| Formula | Symmetry | System | Method | E_vac − E_VBM [eV] |
|---|---|---|---|---|
| rutile germanium dioxide | - | (100) slab | r²SCAN | 8.71 |
| rhombohedral Hg3 Ir1 O6 | R-3 | (01-12) slab | r²SCAN | 6.14 |
| orthorhombic As2 Si5 | Cmcm | (010) slab | r²SCAN | 5.06 |
| ZnIn4ON4 | Cmc21 | (100) surface | r2SCAN+rVV10 | 5.55 |